DFT (LDA) gives a sheet of BiSbSeTe2 (remark: doubtful) an EA of 4.9 eV. hybrid DFT (HSE06) predicts that a sheet of InSbSeTe2 has an EA of 4.7 eV. PBE+D3(BJ) gives a sheet of InGaS2 (uniaxially strained in-plane by +3%, normal to a shortest lattice vector) (remark: doubtful) an EA of 4.4 eV. HSEsol gives a sheet of CuAlTe2 (ε_yy = +6%, other strain components zero, y in-plane and ⊥ shortest lattice vector) an EA of 3.8 eV. DFT (r2SCAN) gives a sheet of SnSe2 (isotropic in-plane strain of +6%) an EA of 5.5 eV. HSE06@PBE gives a sheet of SnSe an EA of 3.2 eV. DFT-PBEsol predicts that a sheet of Mo3S4Te2 (remark: doubtful) has an EA of 3.4 eV. DFT-PBEsol predicts that a sheet of GaSe has an EA of 3.8 eV. DFT (LDA) gives a sheet of BiSbSe3 (isotropic in-plane strain of +2.25%) an EA of 5.6 eV. DFT-PBE gives a sheet of ScSbSeTe2 an EA of 4.7 eV. DFT (LDA) gives a sheet of Pt3S3Te2Se (isotropic in-plane strain of +2%) (remark: doubtful) an EA of 4.2 eV. HSE06@PBE gives a sheet of ZrSeS an EA of 4.7 eV. HSE06@PBE predicts that a sheet of BiSbS3 (remark: doubtful) has an EA of 5.2 eV. DFT-PBE predicts that a sheet of W2SSe3 (remark: doubtful) has an EA of 3.5 eV. DFT-PBE gives a sheet of GeBiSbTe4 an EA of 4.2 eV. DFT-PBEsol gives a sheet of GaGe2SbS5 (same cell size and shape as ScGe2SbS5) (remark: doubtful) an EA of 4.7 eV. hybrid DFT (HSE06) predicts that a sheet of PbSnO2 has an EA of 1.9 eV. rSCAN gives a sheet of Mo2S3Se (remark: doubtful) an EA of 4.2 eV. DFT (LDA) gives a sheet of WTe2 an EA of 3.7 eV. HSE06@PBE predicts that a sheet of CdI2 has an EA of 3.5 eV. LAK gives a sheet of In2GaSe2S (remark: doubtful) an EA of 4.0 eV. DFT (r2SCAN) gives a sheet of Ge2BiSb3Te8 (+0.75% biaxial strain in its plane) (remark: doubtful) an EA of 4.3 eV. DFT (r2SCAN) gives a sheet of HfZrSiGeTe8 (uniaxial strain ε_xx = -1%, x ∥ shortest lattice vector) (remark: doubtful) an EA of 4.0 eV. WC gives a sheet of ZrPtS2Se2 (remark: doubtful) an EA of 5.3 eV.